crystal & symmetry & functional & average DOS within approximately ±0.4 eV of the Fermi level [states/eV per atom] \\
\hline
Pt4Cu5Al3 & P3m1 & DFT-LDA & 0.335 \\
Hf₄ZrTi₃O₄ & Cm & TM & 0.341 \\